Computed values

PBEsol (partly with r2SCAN force constants) + T-matrix and Boltzmann transport predicts that Ga on the C site in beta-silicon carbide (q = -1, defect density 1×10²⁰ cm⁻³, without phonon-carrier scattering) (remark: the same calculation in r2SCAN missed its lab check on dopants that give free carriers) has an average inverse relaxation time for phonon-defect scattering at 2 THz (mass term only) of 0.37 ns⁻¹, an average inverse relaxation time for phonon-defect scattering at 3 THz (mass term only) of 2.5 ns⁻¹, an average inverse relaxation time for phonon-defect scattering at 4 THz (mass term only) of 13 ns⁻¹, an average inverse relaxation time for phonon-defect scattering at 6 THz (mass term only) of 190 ns⁻¹, an average inverse relaxation time for phonon-defect scattering at 8 THz (mass term only) of 93 ns⁻¹ and an average inverse relaxation time for phonon-defect scattering at 12 THz (mass term only) of 63 ns⁻¹.